1. initially bare Mo(100), after adsorbing 20.2 H per nm², removal of one surface atom as Mo(g), 0.79 nm² cell: RPBE//r²SCAN+rVV10 (remark: not checked against measurements; an upper bound; r2SCAN+rVV10's magnetism here may be an artefact) removal energy at the easiest site found, with any ligands taken from the surface 6.43 eV
2. GaN, defect pair of B incorporated on the Ga sublattice and S incorporated on the N sublattice, charge +1, Cs symmetry, local vibrational mode: the 3rd highest of 8: HSE06 at r²SCAN's lattice (remark: may lie within the host's longitudinal optical band) ω_harm 764 1/cm
3. reaction MoF6(g) + 7 Si2Cl6(g) → MoSi2(s) + 21/2 SiCl4(g) + 3/2 SiF4(g): ωB97M-V with measured sublimation enthalpies and rev-vdW-DF2's formation energy of the solid (remark: this method missed its lab check) Δ_rH(298 K) -11.29 eV
4. amorphous mixed oxide of indium, gallium and zinc in the atomic proportions 1:4:1, Ga atom (bonded to 6 O; 4.00 Å from the defect) at interstitial H (charge -1; as a hydroxyl; nearest metals Ga at 2.4 Å, Ga at 2.6 Å, Zn at 2.7 Å, Ga at 2.8 Å and In at 3.0 Å): LAK on r²SCAN geometries (remark: such values missed their lab check; a learned potential made the glass; it may ionize in a larger cell; metals trap two of the electrons, and in HSE06 such forms are almost never as stable as charge +1) ⁷¹Ga QCC (C_Q) 9.3 MHz
5. a Ga vacancy near the interface of pseudomorphic Al0.5Ga0.5N on GaN(0001), 6.0 Å into the Al0.5Ga0.5N from interface 2, the N face, (000-1), of GaN against Al0.5Ga0.5N, at a site bonded to 4 N: r2SCAN meta-GGA (remark: one site in one model; one charge is only metastable; a broken-symmetry spin state; the same calculation in HSE06 missed its lab check) defect transition level (+1/0) above E_V of GaN -0.21 eV
6. o-HfO2 (space group No. 29), C incorporated on the O sublattice, O site with Hf coordination number 3 and average bond distance 2.10 Å, supercell moment 0 μB for charge 0, 1 μB for charge -1, metastable atomic arrangement for charge -1: HISS (remark: a lower electronic state was found; one vibration describes it poorly; such values missed their lab check) Huang–Rhys factor on the q = 0 potential energy surface, starting from the q = -1 structure 24, effective phonon frequency ħΩ for charge state 0 in the 0/-1 configuration coordinate diagram 50 meV, Huang–Rhys factor on the q = -1 potential energy surface, starting from the q = 0 structure 93, effective phonon frequency ħΩ for charge state -1 in the 0/-1 configuration coordinate diagram 36 meV, emission linewidth at 0 K for hole capture by the -1 charge state 0.39 eV
7. unmodified RuAl (110) surface, ordered monolayer of the thiol C12H10S (R-SH → RS* + ½ H2, R = biphenyl-4-yl), 3.19 × 10¹⁴ molecules/cm², 2 per cell: r²SCAN+rVV10 on rev-vdW-DF2 geometries (remark: this kind of calculation missed its lab check; r2SCAN+rVV10's magnetism here may be an artefact; such changes were mostly too negative; a ring has leant over, and binds through its carbons) work function difference (coated minus uncoated) -1.17 eV
8. Rh(acac)(cod) adsorbed on Rh(211) precovered with 7.9 NH per nm², 1.78 nm² cell, acac: acetylacetonate, cod: 1,5-cyclooctadiene: optB88-vdW//rev-vdW-DF2 (remark: the same calculation in rev-vdW-DF2 missed its lab check on clean surfaces) adsorption energy, with more negative values meaning stronger binding -1.64 eV